Computed values

formula	system	functional	remark	result
O vacancy decorated with 2 F atoms in the interfacial region of Al2O3 on Al0.25Ga0.75N(0001)	0.8 Å into the amorphous Al2O3 from interface 1, the Ga face, (0001), of Al0.25Ga0.75N against Al2O3	DFT (r2SCAN)	one site in one model; not checked against measurements	total energy gain from adding 2 free F atoms, charge state 0 throughout 10.56 eV; binding energy relative to 2 free F atoms (positive if bound), Fermi level at the CBM of Al0.25Ga0.75N 10.56 eV
missing nitrogen atom with 2 added fluorine atoms near the interface of Si3N4 with the polar faces of GaN	1.2 Å into the amorphous Si3N4 from interface 1, the Ga face, (0001), of GaN against Si3N4	DFT (r2SCAN)	one site in one model; not checked against measurements	total energy gain from adding 2 free F atoms, charge state +1 throughout 10.51 eV; binding energy relative to 2 atomic F (positive if bound), EF = 0 at the GaN VBM 10.02 eV; energy to remove 2 F atoms to the free-atom limit, Fermi level at the GaN midgap 10.51 eV; binding energy relative to 2 free F atoms (positive if bound), Fermi level at the CBM of GaN 10.22 eV
complex of one arsenic vacancy and 2 fluorine atoms near the interface of Al2O3 on the cation-terminated In0.5Ga0.5As(001) surface	2.0 Å into the In0.5Ga0.5As from interface 1, the upper cation-terminated (001) face of In0.5Ga0.5As against Al2O3	HISS	one site in one model; includes a wider rearrangement of the stack; not checked against measurements	total energy gain from adding 2 free F atoms, charge state +1 throughout 9.35 eV; total energy gain from adding 2 free F atoms, charge state 0 throughout 8.81 eV; total energy gain from adding 2 free F atoms, charge state -1 throughout 8.89 eV; binding energy relative to 2 atomic F (positive if bound), EF = 0 at the In0.5Ga0.5As VBM 9.35 eV; energy to remove 2 F atoms to the free-atom limit, Fermi level at the In0.5Ga0.5As midgap 9.35 eV; binding energy relative to 2 free F atoms (positive if bound), Fermi level at the CBM of In0.5Ga0.5As 9.33 eV
V_O + 2 F near the m-HfO2(001)/a-SiO2 interface	0.6 Å into the amorphous SiO2 from interface 1	hybrid DFT (HSE06)	one site in one model; not checked against measurements	total energy gain from adding 2 free F atoms, charge state +2 throughout 4.68 eV; total energy gain from adding 2 free F atoms, charge state +1 throughout 8.35 eV; total energy gain from adding 2 free F atoms, charge state 0 throughout 10.89 eV; total energy gain from adding 2 free F atoms, charge state -1 throughout 10.78 eV; total energy gain from adding 2 free F atoms, charge state -2 throughout 11.77 eV; binding energy (positive if bound) relative to 2 free F atoms (Fermi level at the VBM of monoclinic HfO2) 4.68 eV
O vacancy decorated with 2 F atoms near the amorphous SiO2/amorphous InGaZnO4 interface	5.6 Å into the amorphous SiO2 from interface 1	DFT (r2SCAN)	one site in one model; a lower state of another sort isn't counted; not checked against measurements	energy required to remove 2 F as free atoms, with EF at the VBM of amorphous InGaZnO4 5.81 eV; energy required to remove 2 F as free atoms, with EF at the mid-gap of amorphous InGaZnO4 6.89 eV; energy required to remove 2 F as free atoms, with EF at the CBM of amorphous InGaZnO4 8.40 eV
an N vacancy with added 2 F near the interface of Si3N4 on the polar faces of Al0.25Ga0.75N	1.2 Å into the amorphous Si3N4 from interface 1, the metal face, (0001), of Al0.25Ga0.75N against Si3N4	HISS	one site in one model; not checked against measurements	total energy gain from adding 2 free F atoms, charge state +1 throughout 10.46 eV; binding energy relative to 2 atomic F (positive if bound), EF = 0 at the Al0.25Ga0.75N VBM 7.57 eV; energy to remove 2 F atoms to the free-atom limit, Fermi level at the Al0.25Ga0.75N midgap 10.46 eV; binding energy relative to 2 free F atoms (positive if bound), Fermi level at the CBM of Al0.25Ga0.75N 8.28 eV